Simulation summary

compound; symmetry; system; theory; result
Ni3Nb; Pmmn, no. 59; -1% [100] uniaxial strain; r2SCAN+rVV10; "density of states within about 0.2 eV of the Fermi energy 0.614 states/eV per atom; E_strained − E_unstrained 1.167 meV atom⁻¹; uniaxial stress σ (positive in tension) -3.098 GPa"
ReTa8; I4/mmm, no. 139; -; GGA-PBEsol; "density of states within about 0.2 eV of the Fermi energy 1.034 states/eV per atom; G_H 77.32 GPa; Young's modulus (Voigt–Reuss–Hill average) 208.1 GPa; elastic stiffness constant C11 328.5 GPa; elastic stiffness constant C12 168.8 GPa; elastic stiffness constant C13 174.1 GPa"